DFT results

PbTaSe2 (#187) by rVV10 → net magnetization 0.0 Bohr magnetons per atom
cementite (iron carbide) by vdW-DF-cx → net magnetization 1.3 Bohr magnetons per atom; vs lab value: saturation moment per atom = 1.2 μB (cementite, 291 K, average per Fe atom at 18 C)
honeycomb sodium iridate by DFT-HSE06 → net magnetization 0.2 Bohr magnetons per atom
hcp dysprosium (#194) by RPBE (remark: 4f moments left out) → net magnetization 0.0 Bohr magnetons per atom; vs lab value: saturation moment per atom = 10.2 μB (0 K)
Yb2Ti2O7 (Fd-3m) by r2SCAN+rVV10 → net magnetization 0.2 Bohr magnetons per atom
cubic Laves phase cerium dialuminide by HSEsol → net magnetization 0.4 Bohr magnetons per atom
B2 ZrRu by r2SCAN+D3 → net magnetization 0.0 Bohr magnetons per atom
Sm2Mn3Sb4S12 (#12) by HSEsol (remark: in its own antiferromagnetic order; 4f moments left out) → net magnetization 0.0 Bohr magnetons per atom